Computed values

| formula | functional | remark | result |
|---|---|---|---|
| one Li atom on free-standing monolayer 1H-MoS2 with O in place of one S of the upper face | RPBE on r2SCAN+rVV10 geometries | not checked against measurements | barrier to pass through the sheet from where it lands (from above) 4.99 eV; barrier to pass through the sheet from where it lands (from below) 4.63 eV |
| single K atom on freestanding h-BN monolayer with a 21.8° tilt grain boundary of pentagon-heptagon (5-7) pairs containing B-B bonds | HSE06+rVV10 on r2SCAN+rVV10 geometries | not checked against measurements | barrier to pass through the sheet from where it lands (from above) 8.51 eV; barrier to pass through the sheet from where it lands (from below) 8.42 eV |
| one Pd atom on a freestanding ML h-BN membrane with a tetra-vacancy (N site and its three nearest-neighbour sites empty) | RPBE on r2SCAN+rVV10 geometries | not checked against measurements; the top is a crossing of two electronic states; assumes that the spin changes freely; leaving the opening costs more | barrier to pass through the sheet from where it lands 0.06 eV |
| one Pt atom on free-standing monolayer 1H-MoS2 with three empty S columns about one ring | HSE06+rVV10 on r2SCAN+rVV10 geometries | not checked against measurements; assumes that the spin changes freely; leaving the opening costs more | barrier to pass through the sheet from where it lands 0.82 eV |